First-principles data

## ordered Cs0.5Rb0.5Na2As0.25P0.75 (Fmm2, no. 42)
WC results
remark: doubtful: it includes the strain energy of another functional's geometry
formation energy: -0.3 eV per atom

## Ga2MgNi2Y (P-3m1, no. 164)
MS-B86bl results
density of states within about 0.2 eV of the Fermi level: 0.604 states/eV per atom

## VWSi4 (P4/mmm), (101) surface, 8.8 Å film
DFT (LDA) results
work function: 5.2 eV

## La2OS2(010) surface (Cmc2_1, no. 36), 7.6 Å film
MVS results
ionization potential: 5.1 eV

## Au2In3, (0001) film, about 13 Å thick, with Cu for the outermost In
DFT (r2SCAN) results
density of states within about 0.2 eV of the Fermi level: 0.322 states/eV per atom

## Ga4VO8 (C2/m), Sn substituting for Ga (4-fold site), 1 in 8
hybrid DFT (HSE06) results
calculated gap between filled and empty levels: 1.121 eV
net spin moment of the cell: 3 μB
largest spin moment on one atom: 1.595 μB

## GeHgRb2Se4(001) surface (I-42m, no. 121), 10.4 Å film
r²SCAN+D3(BJ)+SOC results
remark: doubtful: it includes the strain energy of another functional's geometry
surface energy: 0.7 J/m²

## Cd3ZnS2Te2 (Pmm2), neutral S vacancy (next to 4 Cd), 32-atom cell
r²SCAN+rVV10 results
calculated widest gap near the Fermi level: 1.478 eV
calculated gap between filled and empty levels: 1.478 eV

## AlNi7 (Fm-3m, no. 225), Al-site Zn (Zn_Al), 1 in 4
PBEsol+DMFT results
largest lasting moment of a d shell in the paramagnet: 0.234 μB
largest instantaneous moment of a d shell: 1.051 μB

## MnTa2W(110) surface (Fm-3m, no. 225), 8.8 Å film
DFT (PBEsol) results
net magnetic moment: 0.2 μB per atom

## paraguanajuatite (Bi2Se3), Bi-site Ta (Ta_Bi), 1 in 14
DFT (LDA) results
remark: doubtful: the moment doesn't fit the electron count, so bands are partly filled on this k-mesh
net spin moment of the cell: 1.318 μB
largest spin moment on one atom: 0.623 μB

## ordered Ga0.2Al0.8As0.4Sb0.6(100) surface (I-4m2, no. 119), 8.4 Å film
DFT (LDA) results
remark: doubtful: it includes the strain energy of another functional's geometry
surface energy: 0.7 J/m²